Simulation summary

| Crystal | Case | Method | Remark | ECN of O | Mean bond length of oxygen atoms [Å] |
|---|---|---|---|---|---|
| Hf0.5Zr0.5O2:Fe (Pca2₁, 6.25% cation-site substitution, 1.56% of O sites vacant for charge balance) | zero external stress, random alloy modelled by one Hf15Zr15Fe2O63 SQS | r2SCAN+rVV10 | - | 3.4 | 2.128 |
| ZrO2:(Ba,Nb) in the polar Pca2₁ phase, on 3.12% and 6.25% of cation sites respectively | zero external stress, random alloy modelled by one Zr29Nb2BaO64 SQS | r2SCAN+rVV10 | - | 3.3 | 2.138 |
| tetragonal P42/nmc Hf0.5Zr0.5O2 with Cd substituting 3.12% of the cation sites and charge-compensating vacancies on 1.56% of the O sites | zero external stress, random alloy modelled by one Zr16Hf15CdO63 SQS | r2SCAN+rVV10 | - | 3.3 | 2.148 |
| monoclinic (P21/c) Hf0.5Zr0.5O2 with Gd on 12.5% of the cation sites and compensating vacancies on 3.12% of the O sites | clamped to the polar phase's (001) plane at -2% biaxial strain, in its own lowest orientation, one quasi-random Hf14Zr14Gd4O62 cell | r2SCAN+rVV10 | - | 3.3 | 2.122 |
| orthorhombic Pca2_1 HfO2 with Gd and Ce on 6.25% and 3.12% of the cation sites and compensating V_O on 1.56% of the O sites | zero external stress, random alloy modelled by one Hf29Gd2CeO63 SQS | r2SCAN+rVV10 | - | 3.4 | 2.138 |
| monoclinic (P21/c) ZrO2 with Sc on 3.12% of the cation sites and V on 3.12% of the cation sites | stress-free, one quasi-random Zr30ScVO64 cell | r2SCAN+rVV10 | - | 3.3 | 2.123 |
| Hf0.5Zr0.5O2:Al (Pca2₁, 6.25% cation-site substitution, 1.56% of O sites vacant for charge balance) | in-plane lattice fixed to the polar phase's (111) plane at -2% biaxial strain, most stable orientation of this phase, one Hf15Zr15Al2O63 special quasirandom structure | r2SCAN+rVV10 | the best-oriented polar phase is strongly distorted | 3.2 | 2.101 |
| monoclinic (P21/c) HfO2 with Al on 6.25% of the cation sites and Ta on 6.25% of the cation sites | clamped to the polar phase's (001) plane at -2% biaxial strain, in its own lowest orientation, one quasi-random Hf28Al2Ta2O64 cell | r2SCAN+rVV10 | - | 3.3 | 2.089 |